Calculations on a complex of a Ga substitutional and a F interstitial (Ga_Si–F_i) in diamond cubic Si (charge state 0) with r²SCAN (remark: such values missed their lab check; one k-point can split like atoms by about 0.3 eV; the frozen core may make Si's shifts 10 to 20% too large) yield an initial-state Si 2p core-level shift (CLS, binding-energy scale) from pristine bulk for one atom in the shell 3.8 Å from the defect center, higher in value of the shell's 2 site classes of 0.01 eV, an initial-state Si 2p BE shift vs. pristine bulk (one atom, 4.1 Å from defect center) of -0.11 eV, an initial-state contribution to the Si 2p XPS binding-energy shift from the pristine crystal, averaged over 2 atoms 4.2 Å from the defect centre of -0.07 eV and an initial-state contribution to the Si 2p XPS binding-energy shift from the pristine crystal, averaged over 3 atoms 4.3 Å from the defect centre of 0.09 eV.